Simulation summary

1. Pd12Zn3Bi in P4/mmm, Bi_Pd (q = 0) center (site 3 of 5), 32-atom host supercell, chemical potentials taken from the elemental phases: r²SCAN+SOC (remark: doubtful: it includes the strain energy of another functional's geometry) formation energy 0.28 eV
2. YSc2N3 in P-3m1, V_Y (q = 0) center, 24-atom host supercell, chemical potentials taken from the elemental phases: r²SCAN formation energy 9.18 eV
3. NbMoPt14 in P4/mmm, V_Pt (q = 0) center (site 4 of 5), 32-atom host supercell, chemical potentials taken from the elemental phases: r²SCAN+SOC (remark: doubtful: it includes the strain energy of another functional's geometry) formation energy 1.20 eV
4. MgRh2In in P4/mmm, In_Rh (q = 0) center, 32-atom host supercell, chemical potentials taken from the elemental phases: PBEsol formation energy 1.16 eV
5. In5Ga2Sn4 in C2/m, V_Sn (q = 0) center (8-fold site), 33-atom host supercell, chemical potentials taken from the elemental phases: r²SCAN formation energy 0.19 eV
6. NaAuGe in Imm2, V_Na (q = 0) center (site 2 of 2), 24-atom host supercell, chemical potentials taken from the elemental phases: PET-OMat-S (machine-learned potential) formation energy 1.38 eV
7. NiSiP2 in P-4m2, V_P (q = 0) center, 32-atom host supercell, chemical potentials taken from the elemental phases: SOGGA (remark: doubtful: it includes the strain energy of another functional's geometry) formation energy 2.88 eV
8. Ba3ZrTa2O9 in P4/mmm, V_O (q = 0) center (site 3 of 4), 30-atom host supercell, chemical potentials taken from the elemental phases: PBEsol formation energy 6.75 eV
9. P2S7 in P-1, V_S (q = 0) center (site 1 of 7), 36-atom cell, P-rich growth conditions: vdW-DF-C09 formation energy 1.48 eV
10. Mn2Fe3Co2Ni3 in Pm, V_Co (q = 0) center (next to 2 Co, 4 Fe, 4 Mn and 2 Ni), 30-atom host supercell, chemical potentials taken from the elemental phases: r²SCAN (remark: doubtful: it includes the strain energy of another functional's geometry) formation energy 1.01 eV
11. Mg2ZnO3 in Ama2, V_O (q = 0) center (site 1 of 3), 24-atom host supercell, chemical potentials taken from the elemental phases: MACE-MPA-0 (machine-learned potential) formation energy 4.95 eV
12. Cu2MnSiS4 in Pmn21, V_Mn (q = 0) center, 32-atom host supercell, chemical potentials taken from the elemental phases: MS-PBEl (remark: doubtful: it includes the strain energy of another functional's geometry) formation energy 1.96 eV
13. Sr2Pt6BP in R-3m, P_i (q = 0) center, 30-atom host supercell, chemical potentials taken from the elemental phases: PET-OMat-S (machine-learned potential) formation energy 0.45 eV
14. NaScAs2O7 in C2, V_As (q = 0) center, 33-atom host supercell, chemical potentials taken from the elemental phases: HSE06 formation energy 9.20 eV
15. Pt3AuZn2 in P4/mmm, neutral Pt vacancy (next to 4 Au, 4 Pt and 4 Zn), 24-atom cell, from the pure elements: SevenNet-0 (machine-learned potential) formation energy 0.89 eV
16. V6Al2C in Immm, neutral Al vacancy, 36-atom cell, from the pure elements: SevenNet-l3i5 (machine-learned potential) (remark: doubtful: it relaxed to a cell whose proportions differ from the given one's by over 8%) formation energy 3.09 eV
17. H2PbAlO2F3 in P-1, neutral F interstitial, 36-atom cell, from the pure elements: r²SCAN+rVV10 (remark: doubtful: it includes the strain energy of another functional's geometry) formation energy -0.31 eV
18. Sr2CoCuP2 in P-6m2, V_Sr (q = 0) center, 24-atom host supercell, chemical potentials taken from the elemental phases: r²SCAN+rVV10 (remark: doubtful) formation energy 2.71 eV
19. InAl2N2As in Cm, neutral N-on-As antisite (next to 3 Al and 1 In), 36-atom cell, from the pure elements: PBEsol formation energy -2.16 eV
20. LaRu2Ga3 in P6/mmm, V_La (q = 0) center, 36-atom host supercell, chemical potentials taken from the elemental phases: PBEsol formation energy 3.74 eV
21. BaInTaO5 in C2/c, In_Ta (q = 0) center, 32-atom host supercell, chemical potentials taken from the elemental phases: HSE06 formation energy 10.02 eV
22. BiTeO4 in Cc, Bi_Te (q = 0) center (6-fold site), 24-atom host supercell, chemical potentials taken from the elemental phases: HSE06 (remark: doubtful: it includes the strain energy of another functional's geometry) formation energy 3.11 eV
23. HfGeO4 in P4/nbm, V_O (q = 0) center, 48-atom host supercell, chemical potentials taken from the elemental phases: HSE06 (remark: doubtful: it includes the strain energy of another functional's geometry) formation energy 4.33 eV
24. CaRuPd2Ga4 in R-3m, V_Ca (q = 0) center, 32-atom host supercell, chemical potentials taken from the elemental phases: LDA (remark: doubtful: it includes the strain energy of another functional's geometry) formation energy 3.34 eV
25. TiCu9In2 in C2/m, V_In (q = 0) center, 36-atom host supercell, chemical potentials taken from the elemental phases: r²SCAN+rVV10 formation energy 1.53 eV
26. Ti2IrRhNi2Al2 in P-4m2, Ti_Al (q = 0) center, 32-atom host supercell, chemical potentials taken from the elemental phases: MACE-MPA-0 (machine-learned potential) formation energy 0.92 eV
27. Y2Ir3Zn in R-3m, neutral Ir-on-Y antisite, 24-atom cell, from the pure elements: PBEsol formation energy 2.68 eV
28. Ba9SrCa2 in P4/mmm, Ba_Ca (q = 0) center, 24-atom host supercell, chemical potentials taken from the elemental phases: WC (remark: doubtful: it includes the strain energy of another functional's geometry) formation energy -0.25 eV
29. Y3PdIn5 in P31m, V_Y (q = 0) center, 27-atom host supercell, chemical potentials taken from the elemental phases: PBEsol formation energy 3.10 eV
30. ZnInGeN3 in P21, V_Zn (q = 0) center, 36-atom host supercell, chemical potentials taken from the elemental phases: PET-OMat-S (machine-learned potential) formation energy 4.51 eV
31. ZrAuZn4 in P6/mmm, V_Zn (q = 0) center, 36-atom host supercell, chemical potentials taken from the elemental phases: r²SCAN formation energy 0.43 eV
32. SiGe in R3, Ge_Si (q = 0) center (next to 4 Ge), 32-atom cell, Ge-rich growth conditions: PBEsol formation energy 0.25 eV